Al4GaAs2Sb3 in R3m, rhombohedral; DFT-PBEsol; shear modulus (Hill average) 32.76 GPa; Young's modulus (Hill average) 82.94 GPa; elastic constant C11 108.0 GPa; elastic constant C12 36.69 GPa
GaIrTiMg in F-43m, cubic, niobium on the titanium site (Nb_{Ti}), on 1 of 16 sublattice sites; vdW-DF-C09 (remark: doubtful: it includes the strain energy of another functional's geometry); substitution energy 1.4 eV